| Crystal | Symmetry | Case | Functional | Remark | Result |
|---|---|---|---|---|---|
| elementary step Ni(CH3CH(CH3)NC(CH3)NC(CH3)CH3)_ad → Ni_ad + CH3CH(CH3)NC(CH3)NC(CH3)CH3_ad on aluminum-terminated NiAl(100) | - | - | harmonic transition-state theory on rev-vdW-DF2 | this method missed its lab check on barriers; an earlier saddle may be higher | log10(k1/s⁻¹), forward step, T = 200 °C 1.2; log10(k1/s⁻¹), forward step, T = 300 °C 3.2; log10(k1/s⁻¹), forward step, T = 400 °C 4.5; 300 °C reverse rate constant per site at unit coverages, log10(k/s⁻¹) 1.0 |
| antiparallel bilayer of H-WTe2 on HfS2 midway between AbC AcA and AbC BaB stacking | - | sites labeled bottom to top, uppercase for anions and lowercase for cations, strained to the same lattice parameter | r2SCAN+rVV10 | not checked against measurements; rough, as the gap is nearly or fully closed | energy relative to AbC AcA stacking 26.47 meV per unit cell; interlayer spacing d (between the facing atomic planes) 3.431 Å; electrostatic potential step Δφ across the slab (vacuum above minus below) 274.7 mV |
| hydrogen-covered GaN(000-1) | - | reaction B(C2H5)3(g) + H* → B(C2H5)2* + C2H6(g) (exchange with a surface group; the molecule's C atom bonds to the surface group's H atom, and the rest of the molecule stays on the surface) at a surface N atom, three out of four top-layer atoms carry H, 1.05 nm² simulation cell | r2SCAN+rVV10 | - | Bader charge of the reacting N atom at the transition state -1.59 e; Bader charge of the reacting H atom at the transition state 0.25 e; Bader charge of the reacting B atom at the transition state 1.96 e; Bader charge of the reacting C atom at the transition state -0.54 e |
| IGZO | R3m, rhombohedral | cerium on the indium site (Ce_In), ordered structure, +1 charge state | HSE06 | its small supercell probably lowers the symmetry | cerium–oxygen distance for the 3 closest oxygen neighbors 2.24 Å; k_stretch(Ce–O) for the 3 nearest O atoms 5.1 eV/Å²; distance from Ce to each of its 4th through 6th closest O neighbors 2.25 Å; bond-stretching force constant k between Ce and its 4th through 6th closest O atoms 4.7 eV/Å² |